Calculated properties

Mo adatom on the bcc Mo(110) surface, ideal cut by r2SCAN (remark: not checked against measurements) -> formation energy (against the bulk) 1.19 eV
Al(N(CH3)2)Cl adsorbed on Al-terminated θ-CuAl2(001) by r²SCAN+rVV10//rev-vdW-DF2 (remark: the same calculation in rev-vdW-DF2 missed its lab check) -> formation energy (against Al(s), CH4(g), NH3(g), HCl(g) and H2(g)) -1.04 eV
RuHCl(CO)3 on the (0001) surface of ruthenium by r²SCAN+rVV10//rev-vdW-DF2 (remark: the same calculation in rev-vdW-DF2 missed its lab check; a ligand is bound by another atom than usual; some starts fell apart, so it may be short-lived) -> formation energy (against Ru(s), CH4(g), H2O(g), HCl(g) and H2(g)) 2.18 eV
cyclo[CH(SiCl2)CHCHCHCH] adsorbed on Ni-terminated δ-Ni2Si(100) (axes b < a < c) by r²SCAN+rVV10//rev-vdW-DF2 (remark: the same calculation in rev-vdW-DF2 missed its lab check) -> formation energy (against HCl(g), SiH4(g), CH4(g) and H2(g)) 1.73 eV
SiF2I adsorbed on Si-terminated tetragonal MoSi2(112) by optB88-vdW//rev-vdW-DF2 (remark: the same calculation in rev-vdW-DF2 missed its lab check; some starts fell apart, so it may be short-lived) -> formation energy (against HF(g), SiH4(g), HI(g) and H2(g)) -4.36 eV
interstitial O in amorphous InGaZnO4 of low density (4.75 g/cm³), at a site where it rests at charge 0 as a peroxide ion, with O bonded to Zn at 1.95 Å, In at 2.15 Å, and O bonded to Zn at 2.12 Å, In at 2.29 Å, In at 2.31 Å, Fermi level at the conduction band minimum, against ½O2 by DD-PBE0 (remark: a learned potential made the glass; not checked against measurements, and a related check on crystals missed; a single hole may be bound too weakly; one site in one model) -> formation energy (charge -1) -0.53 eV
SiFI2 adsorbed on Si-terminated tetragonal WSi2(112) by r²SCAN+rVV10//rev-vdW-DF2 (remark: the same calculation in rev-vdW-DF2 missed its lab check; the surface itself rearranges; some starts fell apart, so it may be short-lived) -> formation energy (against HF(g), SiH4(g), HI(g) and H2(g)) -4.21 eV
O vacancy in amorphous In–Ga–Zn–O with a cation ratio In:Ga:Zn of 1:3:2, mean over 5 sites with 1 In + 1 Ga + 1 Zn around the O site, Fermi level at the conduction band minimum, against ½O2 by HSE06 (remark: a learned potential made the glass; not checked against measurements) -> formation energy (charge +2) 4.11 eV
F on O's site in amorphous Ga-Zn oxide (Ga:Zn = 1:5), at an O site originally bonded to Ga at 1.81 Å, Zn at 1.86 Å, Zn at 1.92 Å, Fermi level at the conduction band minimum, against ½F2 and ½O2 by HSE06 (relaxed in HSE06) (remark: a learned potential made the glass; not checked against measurements; one site in one model) -> formation energy (charge +1) -0.66 eV
NiCl/NiSi(111) with mixed Ni/Si termination by RPBE//rev-vdW-DF2 (remark: the same calculation in rev-vdW-DF2 missed its lab check) -> formation energy (against Ni(s), HCl(g) and H2(g)) -1.61 eV
one N atom replacing one O atom in amorphous In-Ga-Zn oxide (In:Ga:Zn atomic ratio 1:1:2), at an O site originally bonded to Zn at 1.92 Å, Zn at 1.95 Å, In at 2.11 Å, Fermi level at the conduction band minimum, against ½N2 and ½O2 by r2SCAN (remark: a learned potential made the glass; not checked against measurements, and a related check on crystals missed; one site in one model; includes a lasting rearrangement of the glass) -> formation energy (charge +1) 4.80 eV
Mo(CH3NCH2)(N(CH3)2) adsorbed on Si-terminated Mo3Si(110) by RPBE//rev-vdW-DF2 (remark: the same calculation in rev-vdW-DF2 missed its lab check) -> formation energy (against Mo(s), CH4(g), NH3(g) and H2(g)) 4.81 eV